Simulation summary

The initial uptake of dichlorobis(cyclopentadienyl)hafnium after the inhibitor aniline (100 Pa; a layer with a one-molecule gap in each cell wherever it stays) on clean (111) surface of copper in comparison with amorphous SiO2 bearing 4.1 OH per square nanometer (10 Pa precursor partial pressure) was studied in transition-state theory on r2SCAN+rVV10 (no better than guessing on published processes) (remark: this method missed its lab check on sticking probabilities; first steps on ideal surfaces, not a film's selectivity; one patch of a glass that a learned potential made; the limits are for a further step that takes 1 s or no time; the reference surface relaxed to a lower form; the slab has a lower form; this approach missed its lab check on selectivity; uptake on Cu(111) is rough; uptake on SiO2 may be too low), where its lower limit of log10 of the uptake-rate ratio Cu(111)/SiO2 at 150 °C equals -36.2, its lower limit of log10 of the uptake-rate ratio Cu(111)/SiO2 at 250 °C equals -29.6, its lower limit of log10 of the uptake-rate ratio Cu(111)/SiO2 at 350 °C equals -1.7, its upper bound for the uptake rate on Cu(111) relative to that on SiO2, as log10, at 150 °C equals -24.8, its upper bound for the uptake rate on Cu(111) relative to that on SiO2, as log10, at 250 °C equals -19.7 and its upper bound for the uptake rate on Cu(111) relative to that on SiO2, as log10, at 350 °C equals 3.4.